We ran GLLB-SC on AsP2N5 [Cm] and found that its hole mass (harmonic mean over directions) is 1.215 m_e.

When a 2D slab of ordered WS1.5Se0.5 [No. 6] (2 layers) is calculated with r2SCAN+D3(BJ), the hole mass (harmonic mean over directions) is 1.013 m_e.

When ordered Ga0.2Al0.8P0.6As0.4 [No. 160] is calculated with WC, the hole mass (harmonic mean over directions) is 0.263 m_e.

We ran WC on AlGaHfMoO8 [No. 8] (remark: doubtful) and found that its hole mass (harmonic mean over directions) is 6.049 m_e.

When TiGe2O6 [No. 5] is calculated with DFT (PBE) (remark: doubtful), the hole mass (harmonic mean over directions) is 4.412 m_e.

When MgAlInS4 [No. 74] is calculated with DFT (PBE), the hole mass (harmonic mean over directions) is 0.846 m_e, the shear modulus (Hill average) is 29.45 GPa, the Young's modulus (Hill average) is 77.57 GPa, the highest zone-centre vibration of the computed cell is 362.2 cm⁻¹ and the energy of mixing from MgIn2S4 and MgAl2S4 in the Fd-3m structure is 18.21 meV/atom.

We ran DFT (r2SCAN) on ordered ZnSe0.5S0.25Te0.25 [No. 25] (remark: doubtful) and found that its hole mass (harmonic mean over directions) is 0.454 m_e.

We ran DFT (PBE) on HfGeO4 [No. 7] (remark: doubtful) and found that its hole mass (harmonic mean over directions) is 3.464 m_e.

When La2Zr2O7 [Fd-3m] is calculated with LAK (remark: doubtful), the hole mass (harmonic mean over directions) is 0.849 m_e.

When ordered SrBrCl0.5I0.5 [No. 156] is calculated with DFT-LDA, the hole mass (harmonic mean over directions) is 2.132 m_e and the highest zone-centre vibration of the computed cell is 189.6 cm⁻¹.

When ordered Ba0.25Ca0.75FCl [No. 107] is calculated with WC (remark: doubtful), the hole mass (harmonic mean over directions) is 1.317 m_e.

When Ba3SrTaNbO9 [No. 156] is calculated with DFT (r2SCAN) (remark: doubtful), the hole mass (harmonic mean over directions) is 1.871 m_e.

We ran DFT (PBE) on ScBS2O [No. 9] and found that its hole mass (harmonic mean over directions) is 1.588 m_e, its shear modulus (Hill average) is 43.57 GPa, its Young's modulus (Hill average) is 111.3 GPa, its highest zone-centre vibration of the computed cell is 1205 cm⁻¹, its Poisson's ratio (Hill average) is 0.278 and its longitudinal speed of sound in a polycrystal is 6.874 km/s.

We ran DFT (r2SCAN) on Si3Ge2Sn [No. 44] and found that its hole mass (harmonic mean over directions) is 0.145 m_e.

We ran DFT (PBEsol) on ordered Al0.5In0.25Ga0.25N [No. 8] and found that its hole mass (harmonic mean over directions) is 0.602 m_e.

We ran revPBE on RbAgC2N2 [R-3] (remark: doubtful) and found that its hole mass (harmonic mean over directions) is 3.106 m_e.

When a 2D slab of InTeI [No. 14] (2 layers) is calculated with r2SCAN+D3(BJ), the hole mass (harmonic mean over directions) is 1.859 m_e.

When Mo4S3Te2Se3 [Pm] is calculated with DFT-LDA, the hole mass (harmonic mean over directions) is 1.154 m_e.

When a 2D slab of ordered Sn0.5Ge0.5SSe [No. 8] (2 layers) is calculated with revPBE+D3(BJ), the hole mass (harmonic mean over directions) is 0.288 m_e.

When Pb3SnGe2P6 [No. 157] is calculated with r2SCAN+D3(BJ) (remark: doubtful), the hole mass (harmonic mean over directions) is 0.433 m_e.

When a 2D slab of ordered WSe0.5Te1.5 [No. 12] (2 layers) is calculated with rev-vdW-DF2, the hole mass (harmonic mean over directions) is 0.438 m_e.

When Ba2TeS [P4/mmm] is calculated with optB88-vdW, the hole mass (harmonic mean over directions) is 0.425 m_e and the energy of mixing from BaS and BaTe in the Fm-3m structure is 90.35 meV/atom.

We ran DFT (PBEsol) on Mg5HgSTe3Se2 [No. 8] and found that its hole mass (harmonic mean over directions) is 0.384 m_e and its energy of mixing from Mg5HgSTe5 and Mg5HgSSe5 in the Cm structure is 12.63 meV/atom.

We ran DFT (r2SCAN) on a 2D slab of WSSe [No. 164] (2 layers) and found that its hole mass (harmonic mean over directions) is 0.788 m_e.